DFT results

Compound & Symmetry & System & Theory & Remark & Result & observed \\
\hline
monoclinic Li₂ZnBrCl₃ & Cm, No. 8 & - & SG4 & - & heat of formation -1.42 eV/atom & - \\
monoclinic HfVS₄ & P2/m, No. 10 & - & r2SCAN+D3(BJ) & - & total magnetic moment per atom 0.17 μB/atom & - \\
rhombohedral ScAgSe₂ & R3m, No. 160 & - & MS-B86bl & - & volume per atom 24.2 A^3/atom & - \\
cubic NbCo₄Al & F4̄3m, No. 216 & -0.75% [001] uniaxial strain & PBEsol & - & DOS within ~0.2 eV of E_F 1.229 states/eV per atom; E_strain 0.455 meV per atom; σ_uniaxial (tensile > 0) -1.665 GPa & - \\
tetragonal W₂SO₅ & P4mm, No. 99 & (110) plane strained biaxially by +0.5% & HSE06 & doubtful: two programs disagree under PBEsol & c-axis lattice parameter 5.776 angstrom; shortest W–X distance (X in the first shell) 1.682 angstrom & - \\
hexagonal RbAlPH & P6₃mc, No. 186 & - & B3LYP+SOC & - & calculated energy gap 3.49 eV & - \\
rhombohedral AuInAg & R3̄m, No. 166 & - & MACE-MPA-0 (machine-learned potential) & - & heat of formation -0.08 eV/atom & - \\
GeSiO4 & Cmmm & at 16 GPa & HSEsol & - & calculated minimum direct energy gap 5.960 eV & - \\
In2GaAlAs2P2 & Cm & - & PBEsol & - & calculated energy gap 0.68 eV & - \\
wurtzite indium monoantimonide & - & - & r2SCAN & - & lowest Γ-point phonon frequency excluding acoustic modes (imaginary reported as negative) 31.56 1/cm; κ_l,avg (300 K) 13.11 W/m-K; in-plane (⊥ c) lattice thermal conductivity at room temperature 12.96 W/m-K; lattice thermal conductivity parallel to c (300 K) 13.42 W/m-K; κ_l,avg (300 K, no isotope scattering) 13.18 W/m-K & InSb (F-43m): thermal conductivity = 0.166 W/(cm K), or 16.6 W/(m K) (298 K), thermal conductivity = 0.16 W/(cm K) (300 K, lattice part, n-type); InSb (zincblende, F-43m): thermal conductivity = 18 W/(m K) (298 K) \\
tetragonal Ba₂ZrS₂Te₂ & I4/mmm, No. 139 & - & PBEsol & - & volume per atom 30.5 A^3/atom & - \\
trigonal Sn₃GeS₂Se₆ & P3m1, No. 156 & -2.4% [11̄00] uniaxial strain & r2SCAN+D3(BJ) & - & c-axis lattice parameter 24.70 angstrom; theoretical density 5.493 g/cc; average distance from each atom to its closest neighbor 2.597 angstrom; shortest Sn–X distance (X in the first shell) 2.560 angstrom; longest Sn bond length in the first coordination shell 2.686 angstrom; ⟨ε_⊥⟩ 0.686 % & - \\
orthorhombic NbWAl & Cmcm, No. 63 & - & r2SCAN & - & theoretical density 10.32 g/cc; average distance from each atom to its closest neighbor 2.719 angstrom; lattice parameter along the a axis 3.311 angstrom; b-axis lattice constant 13.36 angstrom; c-axis lattice parameter 4.421 angstrom; ⟨d⟩ from the Nb site to its 8 NNs 2.788 angstrom & - \\
hexagonal AuZn & P6̄m2, No. 187 & in the AuAl lattice & WC & doubtful & average electron speed at the Fermi level 9.526 10⁵ m/s & - \\
trigonal RbNaCdF₆ & P312, No. 149 & - & r2SCAN & - & volume per atom 19.0 A^3/atom & - \\
orthorhombic RbNaAuSb & Ama2, No. 40 & - & PBE0 & - & calculated minimum direct energy gap 1.895 eV & - \\